First-principles data

## Mo2TiN3 (P-3m1), at 1.5 GPa
PET-OMat-S (machine-learned potential) results
cell volume per atom: 9.9 Å^3/atom

## Cu₄WO₄ (I4/mmm, No. 139)
DFT-LDA results
remark: doubtful: the gap is so narrow that the bands may be inverted
orientationally averaged effective hole mass (harmonic average): 0.166 m_0

## Lu₄Sb₂O (I4/mmm, No. 139)
GGA-PBE results
electronic DOS in a window of about ±0.2 eV centered on the Fermi energy: 0.502 states/eV per atom

## hafnium(IV) sulfide (HfS₂) (P3̄m1, No. 164), at the lattice parameters of HfSe₂
optB88-vdW results
computed lowest direct band-gap energy E_dir: 2.013 eV

## Al₃PAs₂ (C222, No. 21)
PBE+D4 results
m_e*: 0.38 m_0

## ordered Hf₀.₆₂₅Ti₀.₃₇₅N (C2/m, No. 12), shear strain of +5.4% between the [010] and [001] directions
AM05 results
electronic DOS in a window of about ±0.4 eV centered on the Fermi energy: 0.351 states/eV per atom

## Fe₂Pt₃Ni₃ (Cmmm, No. 65), ε_[010] = +3%, uniaxial
EAM (force field) results
cell volume per atom: 12.2 Å^3/atom

## K₂PtH₄ (I4/mmm, No. 139), ε_[100] = -2.4%, uniaxial
GGA-PBEsol results
remark: without LO-TO splitting
ω_max(Γ): 2061 cm-1

## GaB2N2P (P3m1)
GGA-PBE results
elastic constant C13: 72.80 GPa
elastic constant C33: 503.7 GPa
elastic constant C44: 133.1 GPa
ν_H: 0.252
empirically estimated Vickers hardness: 17.43 GPa
longitudinal sound speed in the polycrystalline material: 9.140 km/s

## ordered Ge₀.₂Si₀.₈C (R3m, No. 160)
GGA-PBE results
density ρ: 3.756 g/cc
⟨d_NN⟩: 1.904 Å
unit-cell edge length a: 3.126 Å
cell parameter along the c axis: 38.41 Å
mean distance between the germanium site and the 4 closest atoms: 1.956 Å

## MoSTe (P3m1)
rev-vdW-DF2 results
unit-cell edge length a: 3.357 Å
cell parameter along the c axis: 26.43 Å
density ρ: 6.583 g/cc
⟨d_NN⟩: 2.556 Å
shortest center-to-vertex distance in the S coordination polyhedron: 2.429 Å
d_max from S to its first coordination shell: 2.454 Å

## ordered Al₁.₅Ga₀.₅O₃ (R3, No. 146)
GGA-PBE results
density ρ: 4.515 g/cc
⟨d_NN⟩: 1.887 Å
unit-cell edge length a: 4.871 Å
cell parameter along the c axis: 13.24 Å
mean distance between the aluminum site and the 6 closest atoms: 1.937 Å